First-principles data

- tetragonal Ag₃CuCl₄ (silver copper chloride) [I4̄2m], +3.6% (100) biaxial strain, out-of-plane dimension fixed: PBEsol E_strained − E_unstrained 15.51 meV atom⁻¹, avg. in-plane stress (+ = tension) 2.707 GPa
- monoclinic RbNaZnS₂ (rubidium sodium zinc sulfide) [C2/c], strained +1.8% in shear between [010] and [100]: LDA E_strained − E_unstrained 0.372 meV atom⁻¹, τ_shear 0.285 GPa
- monoclinic Ag₃Tl₂BiO₆ (silver thallium bismuth oxide) [C2/m], -0.8% equibiaxial strain in (100): r2SCAN E_strained − E_unstrained 0.629 meV atom⁻¹, avg. in-plane stress (+ = tension) -0.740 GPa
- MgGeP2 [I-42d], -2% biaxial strain in the (100) plane: SevenNet-0 (machine-learned potential) E_strained − E_unstrained 3.802 meV atom⁻¹, avg. in-plane stress (+ = tension) -1.346 GPa
- tetragonal GaAl₂BN₄ [I4̄], -2% equibiaxial strain in (001): PET-MAD-S 1.6 (machine-learned potential) E_strained − E_unstrained 8.856 meV atom⁻¹, avg. in-plane stress (+ = tension) -7.834 GPa
- trigonal Ba₃Sc₂ZrO₉ (barium scandium zirconium oxide) [P3̄m1], +4.5% (112̄0) biaxial strain, out-of-plane dimension fixed: r2SCAN (remark: doubtful: two programs disagree under PBEsol) E_strained − E_unstrained 52.72 meV atom⁻¹
- monoclinic ScGaN₂ (scandium gallium nitride) [P2/m], +2.4% (100) biaxial strain, out-of-plane dimension fixed: PET-OMAD-S (machine-learned potential) E_strained − E_unstrained 18.63 meV atom⁻¹, avg. in-plane stress (+ = tension) 11.21 GPa
- Al2AsSb [P3m1], -3.6% biaxial strain in the (10-10) plane: PET-MAD-S 1.6 (machine-learned potential) E_strained − E_unstrained 26.72 meV atom⁻¹, avg. in-plane stress (+ = tension) -4.716 GPa